Simulation summary

Task: estimate the HSE06 hybrid DFT result for a nearest-neighbor C_B–H_i pair in c-BN (charge -1, spin 1/2, about Cs symmetry, nucleus: B with 4 N at 1.48 to 1.58 Å, 2.8 Å from the atom with the most spin, mean of 2 alike) (remark: this charge is never the stable one; in a test radical the isotropic part was over 25% off the all-electron value).
Answer: boron-11 hyperfine tensor eigenvalue closest to zero -5.90 MHz, intermediate-magnitude principal value of the ¹¹B hyperfine tensor -8.92 MHz, largest-magnitude principal value of A(¹¹B) -11.6 MHz and core-polarization contribution to the ¹¹B isotropic hyperfine coupling constant -0.05 MHz